Computed values

| formula | case | theory | remark | result |
|---|---|---|---|---|
| CHC(CF3)O* on Ir(211) | - | r2SCAN+rVV10//rev-vdW-DF2 | the same calculation in rev-vdW-DF2 missed its lab check | ΔE_form (ref. CH4(g), H2O(g), HF(g), H2(g)) 4.30 eV |
| cyclo-CCCH2CHCHCHCH2CH adsorption structure on Rh(211) | - | r2SCAN+rVV10//rev-vdW-DF2 | the same calculation in rev-vdW-DF2 missed its lab check; the slab's lower magnetic state isn't used | formation energy w.r.t. CH4(g) + H2(g) 7.52 eV |
| MoO2(CH3)I* on Mo(110) | - | r2SCAN+rVV10//rev-vdW-DF2 | the same calculation in rev-vdW-DF2 missed its lab check | formation energy referenced to solid Mo and gas-phase CH4, HI, H2O and H2 -4.56 eV |
| F_O defect in a-In-Ga-Zn-O with a cation ratio of In:Ga:Zn = 5:1:3 | O site originally coordinated by Zn (2.06 Å) and three In (2.09, 2.12, 2.46 Å), E_F at the CBM, referenced to ½F2 and ½O2 | DFT (r2SCAN) | a learned potential made the glass; not checked against measurements; one site in one model | ΔE_f (charge +1) -1.59 eV |
| cyclo[CCHCHCHCH] adsorbed on Ni/Si-terminated NiSi(010) (axes b < a < c) | - | r2SCAN+rVV10//rev-vdW-DF2 | the same calculation in rev-vdW-DF2 missed its lab check | formation energy w.r.t. CH4(g) + H2(g) 5.47 eV |
| SiBr2CH3/t-WSi2(112) (Si-terminated) | - | r2SCAN+rVV10//rev-vdW-DF2 | the same calculation in rev-vdW-DF2 missed its lab check; some starts fell apart, so it may be short-lived | ΔE_form (ref. CH4(g), SiH4(g), HBr(g), H2(g)) -2.80 eV |
| Ru(CH2CHCHCH2)(CO)2* on Ru(0001) | - | rev-vdW-DF2 | this method missed its lab check | E_form using solid Ru and CH4, H2O and H2 gases as references 5.44 eV |
| defect of charge +2 consisting of holes self-trapped as a peroxide in an amorphous oxide of indium, gallium and zinc in the atomic ratio 1:1:2 | on atoms up to a few Å from an O site at the VB top, whose original bonds to Zn measured 1.83, 1.91 and 1.92 Å, Fermi level at the CB bottom, compared with the defect-free film | hybrid DFT (HSE06) | a learned potential made the glass; not checked against measurements, and a related check on crystals missed; one site in one model | ΔE_f (charge +2) 3.75 eV |